In6AuCuLa2 (Amm2) / GGA-PBEsol / longitudinal speed of sound in a polycrystal: 3.603 km/s / transverse speed of sound in a polycrystal: 1.810 km/s / elastic Debye temperature: 209.4 K